Within PBEsol on HSE06 geometries, a defect pair of a nitrogen atom occupying an oxygen lattice site and a vacancy on the oxygen sublattice (N_O–V_O) in ZrSiO₄ (No. 141) (net charge +2, electron spin 1/2, roughly Cs local symmetry) is found to have a summed spin population Σρ(N) of 0.79 electrons, a summed spin population Σρ(O) of 0.21 electrons, a summed spin population Σρ(Si) of 0.01 electrons and a summed spin population Σρ(Zr) of -0.02 electrons.

Within HSE06 hybrid DFT, S on Si's site next to interstitial N in diamond cubic Si (Fd-3m) (charge 0, spin 1/2, about Cs symmetry) (remark: the cell is far too small for this state) is found to have a summed spin population Σρ(N) of 0.00 electrons, a summed spin population Σρ(S) of 0.04 electrons and a summed spin population Σρ(Si) of 0.96 electrons.